Simulation summary

| Formula | Symmetry | Theory | Result |
|---|---|---|---|
| AlN6Ta3 | C2/m | r²SCAN | density ρ 8.91 g/cc; signed distance to the hull of all other phases (positive above) 70 meV/atom; cohesion energy 6.89 eV atom⁻¹ |
| SnMoN | P-3 | r2SCAN+rVV10 | density ρ 6.64 g/cc; signed distance to the hull of all other phases (positive above) 122 meV/atom; cohesion energy 5.04 eV atom⁻¹; Fermi-level density of states 0.21 per eV per atom |